DFT results

Within r2SCAN+D4, Hf2Bi in #12 is found to have a magnetic moment of 0.00 μB per atom. ReMnRh6 in #123 was studied in r²SCAN, where its magnetic moment equals 0.00 μB per atom.